Simulation summary

We ran r2SCAN on Sn$_3$CoFe$_2$ (Cmmm) and found that its mean energy of a set of vacancies is 0.66 eV.